Computed values

Rh4Ni4Fe (space group No. 139) by r2SCAN -> 400–700 nm absorption cross section per volume of a sphere in water in the small-particle limit 10 μm²/μm³, 700–1350 nm absorption cross section per volume of a sphere in water in the small-particle limit 2.8 μm²/μm³
La3Al2 (space group P4/mbm) by r2SCAN -> La 5d partial density of states at the Fermi level per eV per La atom 1.01, La 4f partial density of states at the Fermi level per eV per La atom 0.086, Al 3p partial density of states at the Fermi level per eV per Al atom 0.57